Calculated properties

CdPbTe₂ (space group R3̄m, #166), (112̄0)-oriented surface, 8.8 Å film by PBEsol → IP 4.7 eV
MgZn3S3Se (space group Cm), (010) surface, 7.8 Å film by TPSS → IP 6.2 eV
GeO₄Si (space group Cmmm, #65), (010)-oriented surface, 12.3 Å film by MS2 → IP 8.0 eV
2H-AuAlO2 (space group P63/mmc), (11-20) surface, 5.9 Å film by PBE → IP 5.3 eV
F₆Na₂Th (space group P6̄2m, #189), (101̄0)-oriented surface, 5.2 Å film by r2SCAN → IP 8.0 eV
alpha-GeTe (space group R3m, #160), (112̄0)-oriented surface, 10.4 Å film by PBEsol → IP 4.8 eV
CaI₆Mg₂, freestanding sheet by PBE → IP 6.2 eV
InS (space group C2/m), sheet, 2 layers by HSE06@PBE → IP 6.3 eV